r2SCAN+rVV10 predicts that Cs4Ag2VAsTe8 (P-1) has a ρ of 5.11 g/cm^3, an E_compound − E_competing phases of 54 meV atom⁻¹ and a cohesive energy Ec of 2.99 eV per atom.